At the r²SCAN+rVV10 level, a neutral As atom on Ge's site in bare Ge(111)-(2×2) surface with adatoms (1.66 nm² cell) shows a mean length of the As atom's bonds to the host (in an adatom's place) of 2.67 Å, a mean length of the As atom's bonds to the host (in the top atomic layer (a threefold site)) of 2.46 Å, an average As–host bond length for As in the second atomic layer of 2.55 Å, a mean As–host bond length d_avg at a site in the third atomic layer of 2.45 Å and an average As–host bond length for As in the sixth atomic layer of 2.48 Å. At the r²SCAN+rVV10 level, a neutral As atom on Si's site in clean Si(001)-(2×1) surface (2.36 nm² cell) shows an average As–host bond length for As in the sixth atomic layer of 2.42 Å and a mean length of the As atom's bonds to the host (in the ninth atomic layer) of 2.42 Å.